Calculated properties

La8As4Sb3P in I4/mmm by PBEsol → volume 30.2 Å³ per atom
intermetallic YAgAl in #189 by PBEsol → volume 20.7 Å³ per atom